| compound | symmetry | method | theoretical electronic band gap [eV] |
|---|---|---|---|
| tetragonal Cd₂GeTe₄ | I4̄ | HSE06 | 1.32 |